DFT results

triclinic C20H8CoN6S8 (P-1, no. 2) by r2SCAN+rVV10 → gap slope with pressure 69.2 meV/GPa, calculated gap slope with log volume -0.80 eV, calculated least direct gap slope with log volume -0.76 eV, hydrostatic bulk modulus 11.6 GPa